{"formula": "Ag2GeHgS2Te2", "sg": "#5", "xc": "DFT (r2SCAN)", "E_form [eV per atom]": -0.20}
{"formula": "Ti3PN", "sg": "Cmcm", "xc": "phonons alone in r2SCAN, at 300 K", "electron mean free path λ at room temperature (r2SCAN, with any SOC correction) [nm]": 6.5, "electron-phonon resistivity ρe-ph at room temperature [micro-ohm cm]": 32.39}
{"formula": "HfZr7 intermetallic", "sg": "#71", "case": "(012)-oriented surface", "xc": "DFT (r2SCAN)", "specific surface energy [J m-2]": 1.80}
{"formula": "scandium vanadium oxide ScV3O9", "sg": "#15", "xc": "r2SCAN+U with the gap of HSE06, with independent particles", "k_film(193 nm)": 1.13, "193 nm refractive index (RI) of the film": 1.68}
{"formula": "thorium nickel silicide Th2NiSi3", "sg": "#187", "xc": "DFT (r2SCAN)", "atomic volume [Å3/atom]": 19.8}
{"formula": "brownmillerite In2O5Sr2", "xc": "HSE06, on the structure from r2SCANh, of the electrons alone, at long wavelengths", "n (HSE06)": 1.900, "HSE06 birefringence": 0.031}
{"formula": "hafnium tantalum carbide Hf5TaC4", "sg": "#12", "xc": "anisotropic Eliashberg theory in r2SCAN", "anisotropic Migdal–Eliashberg critical temperature Tc calculated with r²SCAN [K]": 2.5}
{"formula": "Na2MgSiO4", "sg": "Pc", "xc": "DFT (r2SCAN)", "net magnetization [μB/atom]": 0.00}